Computed values

Within SG4, the (10-11) facet of hexagonal ScTi3In3 [P63/m] (7.8 Å slab) (remark: doubtful: it includes the strain energy of another functional's geometry) is found to have a surface energy of 1.56 J/m2.

Within r2SCAN+rVV10, the (110) surface of Co3Pt4Cu [P4/mmm] (7.6 Å film) (remark: doubtful: it includes the strain energy of another functional's geometry) is found to have a surface energy of 2.50 J/m2.